LaAgO (P4/nmm) was studied in SevenNet-l3i5 (machine-learned potential), where its atomic volume equals 23 Å³ per atom.
MnRh2Ga (Fm-3m) was studied in r2SCAN+rVV10, where its magnetic moment equals 1.1 μB/atom.
barium aluminum tantalate (Ba₂AlTaO₆) (P4/mmm) was studied in PBE0-1/3, where its calculated direct band gap equals 4.026 eV.
Within DFT (LDA), W₂IrCo (P4/mmm) is found to have an atomic volume of 14 Å³ per atom.
Within DFT-PBEsol, cubic Laves phase LaCo₂ is found to have a minimum optical phonon frequency ω_min at the Γ point (imaginary modes negative) of 107.7 cm⁻¹.
NbPt₂Zn₃ (P4/mmm) (in the unit cell of NbNi₂Zn₃) was studied in DFT-PBEsol, where its room-temperature resistivity equals 8 uOhm cm.
Sr₃Sc₂Ag₂O₅Se₂ (I4/mmm) was studied in DFT-PBEsol, where its elastic Debye temperature θD equals 370.5 K.
FeCo₄Ge₃ (P4/mmm) was studied in DFT-r2SCAN, where its ΔEf equals 0.0 eV/atom.
Within MACE-MPA-0 (machine-learned potential), RbScGeCl₆ (P312) ((101̄0) biaxial strain, ε = -0.75%) is found to have a minimum optical phonon frequency ω_min at the Γ point (imaginary modes negative) of -25.69 cm⁻¹.
Sr₂Zn₂Sb₂O (P6₃/mmc) was studied in r2SCAN+D3(BJ)-ATM, where its electron band mass equals 0.26 m_e.
Within DFT-HSE06, CoPdGe4 (R-3m) (-3% biaxial strain in the (0001) plane, other dimensions held) is found to have a D(E) averaged from about 0.2 eV below to about 0.2 eV above EF of 0.205 states/eV per atom, a ΔE vs. the undeformed cell of 28.40 meV atom⁻¹ and a ⟨σ∥⟩ (tension positive) of -10.10 GPa.
Within DFT (LDA), anti-rutile dititanium nitride ((110) biaxial strain, ε = -3%) is found to have a minimum optical phonon frequency ω_min at the Γ point (imaginary modes negative) of 46.91 cm⁻¹.
Within DFT (LDA), MgCd₃At₈ (I4̄2m) is found to have an electron band mass of 0.13 m_e.
Mg₃Sc₆HfTi₂ (Cmmm) was studied in DFT-PBEsol (remark: doubtful: it relaxed to a cell whose proportions differ from the given one's by over 8%), where its incompressibility equals 61 GPa.
Cd₄Zn₂Se₅Te (P3m1) (at p = 2 GPa) was studied in HISS+SOC, where its atomic volume equals 27 Å³ per atom.
Within DFT-PBEsol, Lu₂InS (R3̄m) is found to have a minimum optical phonon frequency ω_min at the Γ point (imaginary modes negative) of 87.23 cm⁻¹, a phonon contribution to the basal-plane electrical resistivity at 300 K of 22.34 uOhm cm, a phonon resistivity ρph parallel to c at T = 300 K of 31.91 uOhm cm, an electron-phonon coupling constant λ of 0.338 and a mean free path le of conduction electrons at 300 K of 7.511 nm.